Calculated properties

The complex formed by an Y-on-Hf substitution and a H interstitial in monoclinic hafnium oxide (charge 0, atom: Hf with 7 O at 2.08 to 2.18 Å and 1 H at 2.34 Å, 2.3 Å from the defect) was studied in HSE06 ΔSCF on r2SCAN geometries (remark: such values missed their lab check, which had only other elements; the frozen core may make Hf's shifts 10 to 20% too large), where its Hf 4f binding energy shift with respect to the pristine bulk equals 0.20 eV.